Simulation summary

Crystal; Space group; Theory; Result; lab value
Si-wadeite (K2Si4O9); -; B3LYP; calculated band gap 6.79 eV; -
CsCl-type CsI; -; MS2; formation energy -1.64 eV per atom; formation enthalpy = -346.6 kJ/mol (B2, 298.15 K)
Mn3 Sn1; P63/mmc, No. 194; r2SCAN; formation energy -0.04 eV per atom; -
orthorhombic Mo2C; -; PET-OMat (a learned potential that was trained on PBE), at its own relaxed structure and not DFT's; formation energy -0.15 eV per atom; formation enthalpy = -52.3 kJ/mol (orthorhombic, 298 K)